At the r2SCAN+rVV10 level, a (001)-oriented Sn3GeTe4 surface in P4/mmm (outermost layer half a plane of SnTe, subsurface SnTe and GeTe) shows a tensile surface stress averaged over directions of 0.6 N/m.